{"formula": "As26Se74 glass", "xc": "r2SCAN+rVV10", "remark": "a learned potential made the glass", "optical dielectric constant": 8.12, "static relative permittivity": 10.7}
{"formula": "As34Ge30Te36 glass", "xc": "r2SCAN+rVV10", "remark": "a learned potential made the glass", "isochoric specific heat capacity from harmonic phonons at 500 K [J/(g K)]": 0.263, "isochoric specific heat capacity from harmonic phonons at 600 K [J/(g K)]": 0.265}
{"formula": "Si53C30H10N7 glass (2.502 g/cm3)", "xc": "r2SCAN+rVV10", "remark": "a learned potential made the glass", "P [GPa]": -4.5}
{"formula": "69.5Ta2O5-30.5TiO2 glass (mol%)", "xc": "r2SCAN+rVV10", "remark": "a learned potential made the glass; this method failed its lab check; its conductivities tend to be low", "Allen–Feldman (AF) thermal conductivity at room temperature [W/(m·K)]": 0.694, "thermal diffusivity (300 K) [mm²/s]": 0.313}
{"formula": "Si60H27C13 glass (1.908 g/cm3)", "xc": "r2SCAN+rVV10", "remark": "a learned potential made the glass; the alloy has partly unmixed", "P [GPa]": -1.4}
{"formula": "68.8SiO2–27.1MgO–4.2La2O3 glass (mol%)", "xc": "r2SCAN+rVV10", "remark": "a learned potential made the glass", "isochoric specific heat capacity from harmonic phonons at 500 K [J/(g K)]": 0.865, "isochoric specific heat capacity from harmonic phonons at 600 K [J/(g K)]": 0.915}
{"formula": "Sb27Ge17Te50Se6 glass", "xc": "r2SCAN+rVV10", "remark": "a learned potential made the glass", "mass density ρ_m [g/cm³]": 5.62}
{"formula": "Sr20Ti20O60 glass", "case": "Ba on the Sr site (BaSr)", "xc": "HSE06 hybrid DFT", "remark": "this method failed its lab check; a learned potential made the glass; the carrier often lies away from the defect", "standard deviation over sites of the 0/-1 transition level above the valence band edge [eV]": 0.16}